DFT-r2SCAN predicts that SnPd₃Y₄ (#25) has a B0 of 82 GPa.
DFT-r2SCAN gives InPd₇ (#139) a B0 of 173 GPa.
DFT-r2SCAN gives AuLaO₂ (#71) a B0 of 85 GPa.
DFT-r2SCAN predicts that Ba3Sr2Ca4 (C2/m) has a B0 of 12 GPa.
r2SCAN+rVV10 predicts that Zn(OTf)2 (#148) has a B0 of 20 GPa.
DFT-r2SCAN predicts that CuNi₂Si₄ (#166) has a B0 of 152 GPa.
DFT-r2SCAN gives Ru2TiGe (Fm-3m) a B0 of 250 GPa.
DFT-r2SCAN gives YSeO₃F (#2) a B0 of 37 GPa.
r2SCAN+rVV10 predicts that silver tetrachlorogallate (#82) has a B0 of 13 GPa.
DFT-r2SCAN predicts that In₃Sr₂Ba (#123) has a B0 of 29 GPa.
DFT-r2SCAN gives thiospinel Ir₂CuS₄ a B0 of 125 GPa.
DFT-r2SCAN gives GaIrRuSi (#216) a B0 of 262 GPa.
r2SCAN+rVV10 gives Bi₂LaBaS₆ (#14) a B0 of 54 GPa.
DFT-r2SCAN predicts that Y13Mg2 (P-1) has a B0 of 40 GPa.
DFT-r2SCAN gives GaAu₄Ge (#10) a B0 of 99 GPa.
DFT-r2SCAN gives Pd₂CoTi₃ (#123) a B0 of 155 GPa.
DFT-r2SCAN gives Pt₃RuCa₂Si₄ (#115) a B0 of 145 GPa.
DFT-r2SCAN gives HfTaB4 (Immm) a B0 of 286 GPa.
DFT-r2SCAN predicts that Y2RhGa (P21/m) has a B0 of 80 GPa.
DFT-r2SCAN gives SnMo₃Nb₃Si (#146) a B0 of 213 GPa.
DFT-r2SCAN predicts that Co5MnSe8 (F-43m) has a B0 of 88 GPa.
DFT-r2SCAN predicts that In₅NiY (#123) has a B0 of 71 GPa.
DFT-r2SCAN gives GaPO4 (P21) a B0 of 23 GPa.
DFT-r2SCAN predicts that SrAuSi (P-6m2) has a B0 of 68 GPa.